Task: estimate the r2SCAN result for a dilute Sc impurity in C14 Laves phase TiFe₂ (space group P6₃/mmc, hexagonal) (remark: it replaces Ti).
Answer: solution enthalpy at the solid solubility limit 0.12 eV, solute-induced volume change 4.4 Å³ per solute atom and solute magnetic moment -0.5 Bohr magnetons

Task: estimate the HSE06 result for a (113)-oriented surface of Ag₂CdSiTe₂Se₂ (space group Fmm2, orthorhombic) (terminated by Te over Si, from the bulk band edges).
Answer: CBM depth below vacuum 4.37 eV

Q: What does r2SCAN give for a chemically disordered alloy of Co₀.₄₉₂Al₀.₅₀₈ (space group Fm3̄m, cubic) (remark: The cell didn't keep the structure that is given, since it was strained by 26%, so its values are those of a distorted form)?
A: The avg. bond distance d(Co–Co) is 2.68 Å, the avg. interatomic distance for bonded Co–Al pairs is 2.62 Å and the avg. bond distance d(Al–Al) is 2.79 Å.

Q: What does HSE06 give for a (001)-oriented surface of BaSnO₂ (space group P2₁/c, monoclinic) (terminated by O over Ba₂Sn₂O₂, from the bulk band edges)?
A: The ionization potential is 3.57 eV.

Q: What does r2SCAN give for the (103) surface of Ba4Sc3O10 (space group I4/mmm) (ending in O over ScO and Ba)?
A: The work function is 4.49 eV.

Q: What does r2SCAN give for the (111) surface of Mg3Ir3Si8 (space group F-43m) (ending in half a plane of Mg over 6 Si)?
A: The work function is 3.83 eV.

Q: What does HSE06 give for a (011)-oriented surface of La₄Ga₂O₉ (space group P2₁/c, monoclinic) (terminated by 2 O (out of 3 O) over O, O, 2 Ga, 2 La, O (out of 3 O) and O, from the bulk band edges)?
A: The ionization potential is 7.19 eV.

Task: estimate the r2SCAN result for a (0001)-oriented surface of WC-type ZrSe (terminated by half a plane of Se over Zr).
Answer: surface energy 1.58 J/m2

Q: What does r2SCAN give for a (010)-oriented surface of La₄Pt₂Bi (space group Cmcm, orthorhombic) (terminated by half a plane of La over La)?
A: The half the trace of the surface stress tensor (tensile positive) is -0.1 N/m.

Task: estimate the r2SCAN with HSE06 band edges result for F on the O site in δ-strontium metasilicate (Wyckoff position 2i (0.13, 0.6, 0.06)).
Answer: (+/-) charge transition level above the VBM 5.03 eV and (+/-) charge transition level below the CBM 1.16 eV

Task: estimate the HSE06 result for Li on the Ga site paired with Li on the Ga site in wurtzite gallium nitride (space group P6₃mc, hexagonal) (remark: the host may rearrange around Li_Ga–Li_Ga(-1)).
Answer: (-/3-) charge transition level above the VBM 1.58 eV and (-/3-) charge transition level below the CBM 1.62 eV

Q: What does r2SCAN give for a (001)-oriented surface of Ca₃PtZn₃ (space group C2/m, monoclinic) (terminated by Zn over CaPt)?
A: The half the trace of the surface stress tensor (tensile positive) is 0.5 N/m.